- CdSn4Te5 (I4): PET-OMAD-S (machine-learned potential) bulk modulus 43 GPa
- KFeCr2O8 (C2/m), neutral Cr monovacancy, 36 atoms/cell: DFT-r2SCAN (remark: not the ground state; doubtful) calculated maximum gap around the Fermi energy 0.804 eV, calculated energy separation between the highest filled and lowest empty states 0.804 eV
- Zr6CoSe2 (P31m), neutral Zr vacancy (11-fold site), 27-atom cell, from the pure elements: DFT-PBEsol energy of formation 1.95 eV
- M-type GdTaO4 (C2/c), Ir incorporated on the Ta sublattice, 1 out of 4: DFT-HSE06 (remark: doubtful) calculated maximum gap around the Fermi energy 1.534 eV